Zn3NiTe5 [Cmcm] by r2SCAN+rVV10 (remark: the magnetic order is undecided) => largest atomic moment 0.50 μB, magnetisation 0.02 T, size of the spin polarisation at Fermi level 66 %, lead of parallel spins over the best other order 1 meV per magnetic atom
CaMg₃Nb₅ [#8] by r²SCAN => density 4.90 g/cm³, energy above competing phases 56 meV/atom, cohesive energy 4.36 eV/atom, states at Fermi level 0.95 per eV per atom
Sc₂Fe₃Si₃ [#12] by r²SCAN => density 4.83 g/cm³, energy above competing phases 45 meV/atom, cohesive energy 5.04 eV/atom, states at Fermi level 0.33 per eV per atom
Li₁₃Co₈Ni₈H₁₅ [#139] by r²SCAN (remark: the magnetic order is undecided) => largest atomic moment 2.06 μB, magnetisation 0.61 T, size of the spin polarisation at Fermi level 66 %, lead of parallel spins over the best other order 0.0 meV per magnetic atom
SrRhAl [#187] by r²SCAN => formation energy -0.53 eV/atom
FeNbO2F4 [Cmmm] by r2SCAN+U+rVV10 => magnetic moment 0.00 μB/atom
CoNi4GeTe2 [R3m] by r²SCAN => shear modulus 35 GPa, Young's modulus 93 GPa
Cu2GaO4 [Imma] by r2SCAN+U+rVV10 => computed least direct gap 0.56 eV
MnMoBO4 [Pnma] by r2SCAN+U => computed band gap 3.15 eV
LaO(OH) [#11] by r²SCAN => magnetic moment 0.00 μB/atom
TiFeGe [Pnma] by r²SCAN => magnetic moment 0.68 μB/atom
InTiIrO₅ [#2] by r2SCAN+U => formation energy -1.97 eV/atom
B₄₆C₁₃ [#1] by diffusion Monte Carlo on cohesion (with LDA's fixed nodes, against r2SCAN) => correction by diffusion Monte Carlo to the cohesive energy -0.14 eV per atom
Sr₃O₂(SO₄) [#2] by r²SCAN => formation energy -2.58 eV/atom
AlHf₃N₅ [#11] by r²SCAN => magnetic moment 0.00 μB/atom
Rh₂Si₃Bi [#6] by r²SCAN => density 7.61 g/cm³, energy above competing phases 71 meV/atom, cohesive energy 5.03 eV/atom, states at Fermi level 0.24 per eV per atom